r2SCAN+rVV10 run on hexagonal WC(101̄0)/cubic Co₂MnSi(111) finished: work per unit area to separate the interface into two free surfaces = 4.98 J/m², shortest interatomic distance across the interface = 1.83 angstrom, work function of WC minus that of Co₂MnSi = 1.63 eV
r2SCAN+rVV10 run on rhombohedral CuAlO₂(011̄2)/tetragonal Ba₂ZrO₄(001) finished: work per unit area to separate the interface into two free surfaces = 0.977 J/m², shortest interatomic distance across the interface = 1.91 angstrom, interfacial dipole energy = 2.50 eV
r2SCAN+rVV10 run on fcc Al(110)/cubic Ca₃SnO(110) (remark: this method failed a lab check: work of separation) finished: work per unit area to separate the interface into two free surfaces = 1.38 J/m²
r2SCAN+rVV10 run on Ru(0001) in contact with BeAl₂O₄(100) (olivine type) (remark: this method failed a lab check: a work of adhesion's change between two substrates) finished: reversible work per unit area to separate the interface into two free surfaces = 1.74 J/m², work of adhesion (capped at twice the metal surface energy) = 1.74 J/m², contact angle (CA) = 118 °
r2SCAN+rVV10 run on tetragonal Cu₂CdSiTe₄(001)/cubic InP(110) finished: work per unit area to separate the interface into two free surfaces = 0.560 J/m², shortest interatomic distance across the interface = 2.20 angstrom, interfacial dipole energy = -0.0508 eV
r2SCAN+rVV10 run on α-BiNbO₄(010)/chalcopyrite AgGaTe₂(101) finished: work per unit area to separate the interface into two free surfaces = 0.367 J/m², shortest interatomic distance across the interface = 2.27 angstrom, interfacial dipole energy = -1.15 eV
r2SCAN+rVV10 run on rhombohedral Sr₃P₂O₈(0001)/antifluorite Mg₂Si(111) finished: work per unit area to separate the interface into two free surfaces = 0.627 J/m², shortest interatomic distance across the interface = 2.14 angstrom, interfacial dipole energy = -2.27 eV
r2SCAN+rVV10 run on B2 TiRe(110)/C15 YPt₂(110) finished: work per unit area to separate the interface into two free surfaces = 4.22 J/m², shortest interatomic distance across the interface = 2.43 angstrom, work function of TiRe minus that of YPt₂ = 0.333 eV
r2SCAN+rVV10 run on cubic TaC(100)/cubic Rb₂O(111), coincidence cell 3 (remark: this method failed a lab check: work of separation) finished: work per unit area to separate the interface into two free surfaces = 0.410 J/m²
r2SCAN+rVV10 run on rhombohedral RbNdS₂(0001)/hexagonal MoSe₂(0001) finished: work per unit area to separate the interface into two free surfaces = 0.207 J/m², shortest interatomic distance across the interface = 3.47 angstrom, interfacial dipole energy = -1.80 eV
r2SCAN+rVV10 run on trigonal CaI₂(0001)/rhombohedral AgInO₂(011̄2) finished: work per unit area to separate the interface into two free surfaces = 0.284 J/m², shortest interatomic distance across the interface = 3.11 angstrom, interfacial dipole energy = -0.346 eV
r2SCAN+rVV10 run on cubic NiAl(110)/orthorhombic FeAl₆(001) finished: work per unit area to separate the interface into two free surfaces = 2.89 J/m², shortest interatomic distance across the interface = 2.39 angstrom, work function of NiAl minus that of FeAl₆ = 0.289 eV
r2SCAN+rVV10 run on orthorhombic ZrTe₅(010)/TiSi₂(001) (Fddd), coincidence cell 2 finished: work per unit area to separate the interface into two free surfaces = 0.928 J/m², shortest interatomic distance across the interface = 2.56 angstrom, work function of ZrTe₅ minus that of TiSi₂ = 1.13 eV
r2SCAN+rVV10 run on P63/mmc VP(10-10) on Im-3m Na(110) finished: work per unit area to separate the interface into two free surfaces = 1.18 J/m², shortest interatomic distance across the interface = 2.71 angstrom, work function of VP minus that of Na = 2.00 eV
r2SCAN+rVV10 run on cubic TiC(100)/γ-AgI(110), coincidence cell 2 (remark: this method failed a lab check: work of separation) finished: work per unit area to separate the interface into two free surfaces = 0.517 J/m²
r2SCAN+rVV10 run on cubic LuMg(111)/hexagonal MoTe₂(0001) (remark: this method failed a lab check: work of separation) finished: work per unit area to separate the interface into two free surfaces = 1.06 J/m²
r2SCAN+rVV10 run on Im-3m Na(111) on R-3m Sb(0001) finished: work per unit area to separate the interface into two free surfaces = 0.716 J/m², shortest interatomic distance across the interface = 2.88 angstrom, work function of Na minus that of Sb = -1.65 eV
r2SCAN+rVV10 run on cubic MgSe(100)/cubic PbSe(100) finished: work per unit area to separate the interface into two free surfaces = 0.382 J/m², shortest interatomic distance across the interface = 2.97 angstrom, interfacial dipole energy = -0.0729 eV
r2SCAN+rVV10 run on mullite-type Bi₂Al₄O₉(100)/hexagonal MoSe₂(0001) finished: work per unit area to separate the interface into two free surfaces = 0.152 J/m², shortest interatomic distance across the interface = 3.50 angstrom, interfacial dipole energy = 0.0620 eV
r2SCAN+rVV10 run on monoclinic SrNb₂O₆(011)/monoclinic TaON(111) finished: work per unit area to separate the interface into two free surfaces = 0.835 J/m², shortest interatomic distance across the interface = 1.97 angstrom, interfacial dipole energy = -1.77 eV
r2SCAN+rVV10 run on monoclinic BiScO₃(010)/cubic InP(110) finished: work per unit area to separate the interface into two free surfaces = 0.965 J/m², shortest interatomic distance across the interface = 2.11 angstrom, interfacial dipole energy = -1.19 eV
r2SCAN+rVV10 run on orthorhombic Pd₂B(101)/rhombohedral Sb₂Te₃(0001) (remark: this method failed a lab check: work of separation) finished: work per unit area to separate the interface into two free surfaces = 0.953 J/m²
r2SCAN+rVV10 run on cubic Cu₃VS₄(110)/tetragonal CuInS₂(110) finished: work per unit area to separate the interface into two free surfaces = 0.793 J/m², shortest interatomic distance across the interface = 2.17 angstrom, interfacial dipole energy = -0.327 eV
r2SCAN+rVV10 run on cubic TiIr₃(110)/α-BaCu₂S₂(100) (remark: this method failed a lab check: work of separation) finished: work per unit area to separate the interface into two free surfaces = 2.76 J/m²